When electrons in LiSrN (P42/mmc) is calculated with r2SCAN + spin-orbit coupling (remark: The undoped crystal's own electrons and holes change the coefficient by 10 μV/K or more up to 10¹⁸ per cm³ at 900 K, and the second set's often at heavier doping and lower temperature too. Those values hang on the gap, and on giving electrons and holes the same relaxation time. r2SCAN usually makes a gap too narrow. HSE06 gives these bands a gap of 1.14 eV), the maximum power factor per unit relaxation time (PF/τ) at room temperature is 2.2 ×10¹⁰ W/(m K² s), the maximum power factor per unit relaxation time (PF/τ) at 600 K is 6.0 ×10¹⁰ W/(m K² s) and the maximum power factor per unit relaxation time (PF/τ) at 900 K is 11 ×10¹⁰ W/(m K² s).
When holes in calcium hafnate (R-3c, no. 167) is calculated with r2SCAN + spin-orbit coupling, the maximum power factor per unit relaxation time (PF/τ) at room temperature is 12 ×10¹⁰ W/(m K² s), the maximum power factor per unit relaxation time (PF/τ) at 600 K is 33 ×10¹⁰ W/(m K² s) and the maximum power factor per unit relaxation time (PF/τ) at 900 K is 47 ×10¹⁰ W/(m K² s).
When holes in Al10O19Si2 (Pm, no. 6) is calculated with r2SCAN + spin-orbit coupling (remark: The holes are so heavy that they may hop rather than move in bands, which the calculation assumes), the maximum power factor per unit relaxation time (PF/τ) at room temperature is 3.0 ×10¹⁰ W/(m K² s), the maximum power factor per unit relaxation time (PF/τ) at 600 K is 4.2 ×10¹⁰ W/(m K² s) and the maximum power factor per unit relaxation time (PF/τ) at 900 K is 4.8 ×10¹⁰ W/(m K² s).
We ran r2SCAN + spin-orbit coupling on electron carriers in BaF10Zr2 (C2/c, no. 15) and found that its maximum power factor per unit relaxation time (PF/τ) at room temperature is 7.3 ×10¹⁰ W/(m K² s), its maximum power factor per unit relaxation time (PF/τ) at 600 K is 12 ×10¹⁰ W/(m K² s) and its maximum power factor per unit relaxation time (PF/τ) at 900 K is 13 ×10¹⁰ W/(m K² s).
When holes in thorium triselenide (P21/m, no. 11) is calculated with r2SCAN + spin-orbit coupling (remark: The undoped crystal's own electrons and holes change the coefficient by 10 μV/K or more up to 10¹⁸ per cm³ at 900 K, and the second set's often at heavier doping and lower temperature too. Those values hang on the gap, and on giving electrons and holes the same relaxation time. r2SCAN usually makes a gap too narrow. HSE06 gives these bands a gap of 2.04 eV), the maximum power factor per unit relaxation time (PF/τ) at room temperature is 11 ×10¹⁰ W/(m K² s), the maximum power factor per unit relaxation time (PF/τ) at 600 K is 19 ×10¹⁰ W/(m K² s) and the maximum power factor per unit relaxation time (PF/τ) at 900 K is 24 ×10¹⁰ W/(m K² s).
We ran HSE06 on electron carriers in Ba2HoO6Sb (Fm-3m, no. 225) and found that its maximum power factor per unit relaxation time (PF/τ) at room temperature is 5.1 ×10¹⁰ W/(m K² s), its maximum power factor per unit relaxation time (PF/τ) at 600 K is 18 ×10¹⁰ W/(m K² s) and its maximum power factor per unit relaxation time (PF/τ) at 900 K is 36 ×10¹⁰ W/(m K² s).
We ran HSE06 + spin-orbit coupling on electron carriers in rhombohedral bismuth triselenide (R-3m, no. 166) and found that its maximum PF/τ at room temperature with a Seebeck coefficient of at least 100 μV/K in magnitude is 1.3 ×10¹⁰ W/(m K² s) and its maximum PF/τ at 600 K with a Seebeck coefficient of at least 100 μV/K in magnitude is 5.5 ×10¹⁰ W/(m K² s).
We ran r2SCAN + spin-orbit coupling on holes in tellurium dioxide (P-1, no. 2) and found that its maximum power factor per unit relaxation time (PF/τ) at room temperature is 14 ×10¹⁰ W/(m K² s), its maximum power factor per unit relaxation time (PF/τ) at 600 K is 19 ×10¹⁰ W/(m K² s) and its maximum power factor per unit relaxation time (PF/τ) at 900 K is 19 ×10¹⁰ W/(m K² s).
When holes in Ba3CaGe2 (Ibam, no. 72) is calculated with HSE06 + spin-orbit coupling, the maximum PF/τ at room temperature with a Seebeck coefficient of at least 100 μV/K in magnitude is 4.2 ×10¹⁰ W/(m K² s).
When electron carriers in Cu2Te3Ti (C2/m, no. 12) is calculated with HSE06 + spin-orbit coupling, the maximum power factor per unit relaxation time (PF/τ) at room temperature is 8.9 ×10¹⁰ W/(m K² s), the maximum power factor per unit relaxation time (PF/τ) at 600 K is 18 ×10¹⁰ W/(m K² s) and the maximum power factor per unit relaxation time (PF/τ) at 900 K is 24 ×10¹⁰ W/(m K² s).
We ran HSE06 + spin-orbit coupling on electron carriers in Ag6CaF8 (R-3, no. 148) and found that its maximum power factor per unit relaxation time (PF/τ) at room temperature is 3.1 ×10¹⁰ W/(m K² s), its maximum power factor per unit relaxation time (PF/τ) at 600 K is 8.6 ×10¹⁰ W/(m K² s) and its maximum power factor per unit relaxation time (PF/τ) at 900 K is 15 ×10¹⁰ W/(m K² s).
We ran HSE06 + spin-orbit coupling on holes in aluminum monoxycarbide (R-3m, no. 166) and found that its maximum power factor per unit relaxation time (PF/τ) at room temperature is 13 ×10¹⁰ W/(m K² s), its maximum power factor per unit relaxation time (PF/τ) at 600 K is 26 ×10¹⁰ W/(m K² s) and its maximum power factor per unit relaxation time (PF/τ) at 900 K is 39 ×10¹⁰ W/(m K² s).
We ran HSE06 + spin-orbit coupling on electron carriers in As2GaK2Na (Ibam, no. 72) and found that its maximum power factor per unit relaxation time (PF/τ) at room temperature is 20 ×10¹⁰ W/(m K² s), its maximum power factor per unit relaxation time (PF/τ) at 600 K is 44 ×10¹⁰ W/(m K² s) and its maximum power factor per unit relaxation time (PF/τ) at 900 K is 61 ×10¹⁰ W/(m K² s).
When electron carriers in Ca3Si2Sr (Pmc21, no. 26) is calculated with HSE06 + spin-orbit coupling, the maximum PF/τ at room temperature with a Seebeck coefficient of at least 100 μV/K in magnitude is 3.2 ×10¹⁰ W/(m K² s) and the maximum PF/τ at 600 K with a Seebeck coefficient of at least 100 μV/K in magnitude is 19 ×10¹⁰ W/(m K² s).
We ran HSE06 + spin-orbit coupling on electron carriers in Na2Mg(SO3)2·2H2O (P-1, no. 2) and found that its maximum power factor per unit relaxation time (PF/τ) at room temperature is 5.0 ×10¹⁰ W/(m K² s), its maximum power factor per unit relaxation time (PF/τ) at 600 K is 13 ×10¹⁰ W/(m K² s) and its maximum power factor per unit relaxation time (PF/τ) at 900 K is 19 ×10¹⁰ W/(m K² s).
We ran HSE06 + spin-orbit coupling on holes in Ba5Se4S (Immm) and found that its maximum power factor per unit relaxation time (PF/τ) at room temperature is 9.9 ×10¹⁰ W/(m K² s), its maximum power factor per unit relaxation time (PF/τ) at 600 K is 29 ×10¹⁰ W/(m K² s) and its maximum power factor per unit relaxation time (PF/τ) at 900 K is 48 ×10¹⁰ W/(m K² s).